Calculated properties

1. LiNi4Cd (space group No. 216): r2SCAN unscreened plasma energy of free electrons 4.29 eV, lowest plasmon 7.81 eV, plasmonic quality −ε1/ε2 at 633 nm 0.53, sunlight absorbed by an opaque piece 33 %, daylight through a 10 nm film 27 %, mean interband ε2 from 800 to 2500 nm 53
2. Mo4GaGeC2 (space group No. 187): r2SCAN unscreened plasma energy of free electrons 5.06 eV, least unscreened plasma energy over polarisations 3.41 eV, lowest plasmon 22.73 eV, plasmonic quality −ε1/ε2 at 633 nm 0.19, sunlight absorbed by an opaque piece 40 %, daylight through a 10 nm film 26 %